| Compound | Space group | System | Method | Remark | Result |
|---|---|---|---|---|---|
| LaRhAsF | P4/nmm | - | PET-MAD-S 1.6 (machine-learned potential) | - | lowest ω_opt(Γ) (< 0 if imaginary) 80.32 cm-1 |
| MgRh5Zn4 | P4/mmm | - | r²SCAN | - | computed band gap 0.00 eV |
| AsP₃ | Cm | sheet, 2-layer stack | rVV10 | doubtful | electron affinity (EA) 4.79 eV |
| VTa2NbC4 | R3m | (11-20) surface, 6.2 Å film | HSE | doubtful: it includes the strain energy of another functional's geometry | surface energy 3.39 J m⁻² |
| Hf3CuC | Cmcm | (110) surface, 6.3 Å film | HSE | - | density of electronic states g(E) within roughly 0.2 eV on either side of the Fermi level 0.479 states/eV per atom |
| ordered Sc₀.₃₇₅In₀.₁₂₅Al₀.₅N | Pm | O-on-N substitution (site 3 of 8), O doping level: 6.25% | v2-sregTM | doubtful: the moment doesn't fit the electron count, so bands are partly filled on this k-mesh | total spin magnetic moment of the cell 0.873 Bohr magnetons; largest atomic spin magnetic moment 0.213 Bohr magnetons |
| ordered AgCuCdSn₀.₅Ge₀.₅Se₄ | C2 | - | MACE-MPA-0 (machine-learned potential) | - | heat of formation -0.35 eV/atom |
| BaOsCoO₆ | P312 | neutral F interstitial, periodic cell with 27 atoms | HSE | - | computed largest energy gap near the Fermi level 0.783 eV; computed energy separation between the highest filled and lowest empty states 0.295 eV; total spin magnetic moment of the cell 2 Bohr magnetons; largest atomic spin magnetic moment 0.527 Bohr magnetons |
| Ca₂Zn₆Si₃ | P31m | neutral missing Zn atom (4-fold site), periodic cell with 33 atoms | GGA-PBEsol | - | density of electronic states g(E) within roughly 0.4 eV on either side of the Fermi level 0.286 states/eV per atom |
| SrMg7Al5 | Cm | neutral He interstitial, 26-atom cell, from the pure elements | r²SCAN+SOC | doubtful: it includes the strain energy of another functional's geometry | defect formation enthalpy ΔH_f 1.84 eV |
| Zr₄Ti₂BSb₂ | Amm2 | - | vdW-DF-C09 | doubtful: it includes the strain energy of another functional's geometry | ΔE_mix vs. P6̄2m Ti₆BSb₂ and P6̄2m Zr₆BSb₂ -24.88 meV atom⁻¹ |
| Ca₄AuAg₂ | R3̄m | - | HSE | - | density of electronic states g(E) within roughly 0.4 eV on either side of the Fermi level 0.580 states/eV per atom |
| Cu₂ZnSnS₄ (copper zinc tin sulphide) | I4̄2m | Fe-on-Sn substitution, 1-in-4 replacement | r²SCAN | - | lattice parameter a 5.366 Å; c lattice constant 10.80 Å; average of the 4 shortest interatomic distances from the doping site 2.284 Å; volumetric strain based on volume per atom -1.872 % |
| perovskite gadolinium indate | - | - | v2-sregTM | - | largest atomic spin magnetic moment 6.795 Bohr magnetons |
| Sr2CoZnO2Se2 | Cm | neutral Co vacancy, 32-atom cell | r²SCAN | doubtful: the moment doesn't fit the electron count, so bands are partly filled on this k-mesh | total spin magnetic moment of the cell 3.444 Bohr magnetons; largest atomic spin magnetic moment 2.396 Bohr magnetons |
| Pb₂SnSe₂Te | P3m1 | neutral missing Se atom (next to 3 Pb and 3 Sn), 24-atom cell, chemical potentials of the pure elements | GGA-PBEsol | - | defect formation enthalpy ΔH_f 2.12 eV |
| MnNi₅ | - | (10-10) film, ~7 Å thick ({11-20} of the parent hexagonal lattice), outermost Ni replaced by Pd | HISS | - | density of electronic states g(E) within roughly 0.2 eV on either side of the Fermi level 0.186 states/eV per atom; near-E_F spin polarization 9.54 %; largest atomic spin magnetic moment 4.237 Bohr magnetons |
| Ag₄Al₂Ga | Pm | - | GGA-PBEsol | - | heat of formation -0.05 eV/atom |
| CuAl2O4 | I41/amd | Se substituting for Cu, 1 in 4 | GGA-PBEsol | - | lattice parameter a 5.769 Å; c lattice constant 8.155 Å; average of the 4 shortest interatomic distances from the doping site 1.972 Å; volumetric strain based on volume per atom 2.928 % |
| Ti₂PtPd | Cmmm | neutral Pt-on-Ti antisite defect, periodic cell with 32 atoms | r²SCAN | - | density of electronic states g(E) within roughly 0.4 eV on either side of the Fermi level 1.025 states/eV per atom |
| Ca₂SnO₄ (dicalcium stannate) | Imma | Ga-on-Sn substitution, 1-in-4 replacement | r²SCAN | - | ΔE_sub 2.28 eV |
| Ca₂SnTe₃ | P3̄m1 | (112̄0) face, 4.5 Å thick layer | DFT-LDA | doubtful: it includes the strain energy of another functional's geometry | surface energy 0.47 J m⁻² |
| ordered InTe₀.₁₂₅S₀.₂₅Se₀.₆₂₅ | P3m1 | - | r²SCAN+D3(BJ) | - | lattice parameter a 4.024 Å; c lattice constant 33.76 Å |
| Ti₃GaN₂ | P6₃/mmc | Mn-on-Ti substitution (3-fold site), 1-in-24 replacement | r²SCAN | - | density of electronic states g(E) within roughly 0.4 eV on either side of the Fermi level 0.454 states/eV per atom; near-E_F spin polarization -1.72 %; total spin magnetic moment of the cell 2.942 Bohr magnetons; largest atomic spin magnetic moment 3.534 Bohr magnetons |